First-principles data

| Formula | Symmetry | System | Theory | Remark | Result |
|---|---|---|---|---|---|
| monoclinic zirconium(IV) oxide | - | nitrogen-niobium pair (NO–NbZr), charge -1, spin 1/2, on the O site with 4 Zr at a mean 2.21 Å, about C1 symmetry, nucleus: O with 3 Zr at 2.13 to 2.25 Å and 1 Nb at 2.28 Å, 2.28 Å from the atom with the most spin | PBEsol on HSE06 geometries | - | isotropic hyperfine parameter a for ¹⁷O -0.51 MHz; uniaxial hyperfine constant b of the oxygen-17 nucleus (A∥ = a + 2b) -2.91 MHz; eQV_zz/h at the ¹⁷O nucleus 0.64 MHz; net unpaired spin inside the atomic Voronoi polyhedron 0.025 electrons |
| m-hafnium(IV) oxide | - | carbon-calcium pair (CO–CaHf), charge 0, spin 1, on the O site with 3 Hf at a mean 2.08 Å, about C1 symmetry, nucleus: O with 3 Hf at 2.13 to 2.19 Å and 1 Ca at 2.36 Å, 2.79 Å from the atom with the most spin | r2SCAN on HSE06 geometries | in a test radical the isotropic part was over 25% off the all-electron value | isotropic hyperfine parameter a for ¹⁷O -7.82 MHz; uniaxial hyperfine constant b of the oxygen-17 nucleus (A∥ = a + 2b) -2.14 MHz |
| rutile titanium(IV) oxide | - | technetium substituting for titanium (TcTi), charge +2, spin 1/2, about C2 symmetry, nucleus: O with 3 Ti at 1.93 to 1.97 Å, 5.45 Å from the atom with the most spin, mean of 4 alike | DD-PBE0 on HSE06 geometries | - | isotropic hyperfine parameter a for ¹⁷O -1.98 MHz; uniaxial hyperfine constant b of the oxygen-17 nucleus (A∥ = a + 2b) -0.09 MHz; eQV_zz/h at the ¹⁷O nucleus 1.46 MHz; net unpaired spin inside the atomic Voronoi polyhedron 0.001 electrons |
| α-quartz silicon(IV) oxide | - | carbon-lithium pair (C_Si–Li_i), charge 0, spin 1/2, about C1 symmetry, nucleus: O with 1 C at 1.35 Å and 1 Si at 1.64 Å, 1.35 Å from the atom with the most spin | DD-PBE0 on HSE06 geometries | - | isotropic hyperfine parameter a for ¹⁷O -9.42 MHz; uniaxial hyperfine constant b of the oxygen-17 nucleus (A∥ = a + 2b) -18.3 MHz; eQV_zz/h at the ¹⁷O nucleus -9.64 MHz; net unpaired spin inside the atomic Voronoi polyhedron 0.089 electrons |
| theta-Al2O3 | C2/m | F on O's site next to N on O's site, charge -1, spin 1/2, on the O site with 3 Al at a mean 1.83 Å and the O site with 4 Al at a mean 1.93 Å, about C1 symmetry, nucleus: O with 4 Al at 1.80 to 1.98 Å, 1.8 Å from the atom with the most spin | DD-PBE0 on HSE06 geometries | this charge is never the stable one | isotropic hyperfine parameter a for ¹⁷O -73.5 MHz; uniaxial hyperfine constant b of the oxygen-17 nucleus (A∥ = a + 2b) -4.95 MHz; eQV_zz/h at the ¹⁷O nucleus -0.35 MHz; net unpaired spin inside the atomic Voronoi polyhedron 0.046 electrons |
| monoclinic gallium sesquioxide | - | hafnium-oxygen pair (Hf_Ga–O_i), charge 0, spin 1/2, on the Ga site with 6 O at a mean 2.00 Å, about C1 symmetry, nucleus: O with 3 Ga at 1.81 to 1.96 Å, 4.41 Å from the atom with the most spin | r2SCAN on HSE06 geometries | this charge is never the stable one; in a test radical the isotropic part was over 25% off the all-electron value | isotropic hyperfine parameter a for ¹⁷O -16.6 MHz; uniaxial hyperfine constant b of the oxygen-17 nucleus (A∥ = a + 2b) -5.47 MHz |
| HfZrO4 | Pc | C on O's site next to Sc on Hf's site, polar orthorhombic phase, Hf and Zr in alternate (001) planes, charge +2, spin 1/2, on the O site with 1 Hf and 2 Zr at a mean 2.11 Å, about C1 symmetry, nucleus: O with 1 C at 1.36 Å, 1 Sc at 2.17 Å, 1 Hf at 2.21 Å and 1 Zr at 2.60 Å, 1.36 Å from the atom with the most spin | PBEsol on HSE06 geometries | - | isotropic hyperfine parameter a for ¹⁷O -5.14 MHz; uniaxial hyperfine constant b of the oxygen-17 nucleus (A∥ = a + 2b) -18.4 MHz; eQV_zz/h at the ¹⁷O nucleus -6.74 MHz; net unpaired spin inside the atomic Voronoi polyhedron 0.112 electrons |
| α-quartz GeO2 | P3121 | Hf on Ge's site, charge +1, spin 1/2, about C1 symmetry, nucleus: O with 2 Ge at 1.75 Å, 2.91 Å from the atom with the most spin | DD-PBE0 on HSE06 geometries | - | isotropic hyperfine parameter a for ¹⁷O -6.06 MHz; uniaxial hyperfine constant b of the oxygen-17 nucleus (A∥ = a + 2b) -2.53 MHz; eQV_zz/h at the ¹⁷O nucleus -7.35 MHz; net unpaired spin inside the atomic Voronoi polyhedron 0.012 electrons |
| cubic yttrium sesquioxide | - | hafnium-oxygen pair (Hf_Y–O_i), charge 0, spin 1/2, on the Y site with 6 O at a mean 2.28 Å, about C1 symmetry, nucleus: O with 1 O at 2.16 Å, 1 Hf at 2.18 Å and 3 Y at 2.27 to 2.49 Å, 2.16 Å from the atom with the most spin | PBEsol on HSE06 geometries | this charge is never the stable one | isotropic hyperfine parameter a for ¹⁷O -50.0 MHz; uniaxial hyperfine constant b of the oxygen-17 nucleus (A∥ = a + 2b) -53.1 MHz; eQV_zz/h at the ¹⁷O nucleus -4.76 MHz; net unpaired spin inside the atomic Voronoi polyhedron 0.347 electrons |
| MgO | Fm-3m | Sc on Mg's site next to a vacancy of Mg, charge +1, spin 1, about C2v symmetry, nucleus: O with 5 Mg at 2.04 to 2.08 Å, 3.04 Å from the atom with the most spin, mean of 2 alike | r2SCAN on HSE06 geometries | HSE06, which gave the structure, may spread the hole too far; in a test radical the isotropic part was over 25% off the all-electron value | isotropic hyperfine parameter a for ¹⁷O -10.3 MHz; uniaxial hyperfine constant b of the oxygen-17 nucleus (A∥ = a + 2b) -11.4 MHz |
| zincite (zinc monoxide) | - | rhenium substituting for zinc (ReZn), charge +3, spin 1, about C3v symmetry, nucleus: O with 3 Zn at 1.98 to 1.99 Å and 1 Re at 2.10 Å, 2.1 Å from the atom with the most spin | HSE06 hybrid DFT | - | isotropic hyperfine parameter a for ¹⁷O 2.36 MHz; uniaxial hyperfine constant b of the oxygen-17 nucleus (A∥ = a + 2b) 1.81 MHz; eQV_zz/h at the ¹⁷O nucleus -1.27 MHz; η 0.00; net unpaired spin inside the atomic Voronoi polyhedron 0.037 electrons; net s-electron spin within the atom's projector augmented-wave sphere -0.001 electrons |